DFT results

1. Sc4BiPSe2 in P2/m: DFT (r2SCAN) average interband ε₂ between 800 and 2500 nm 7.5
2. Hf2Be2Tl in Cmmm: DFT (r2SCAN) average interband ε₂ between 800 and 2500 nm 27
3. TiV2Re3 in P4/mmm, No. 123: DFT (r2SCAN) average interband ε₂ between 800 and 2500 nm 31
4. Cu3Au12Al in P4/mmm: DFT (r2SCAN) average interband ε₂ between 800 and 2500 nm 30